First-principles data

With PBE, we obtain for InPNi₂O₆ (No. 146) an electron effective mass m* of 0.35 m₀.
With PBE+D3(BJ), we obtain for Se3As2S11 (P-1) (+0.8% uniaxial strain along [001]) (remark: doubtful) an electron effective mass m* of 0.57 m₀.
Calculations on CsCl-type TlI with r2SCAN yield an electron effective mass m* of 0.31 m₀.
With PBEsol, we obtain for Rb₂AgYCl₆ (No. 225) an electron effective mass m* of 0.37 m₀.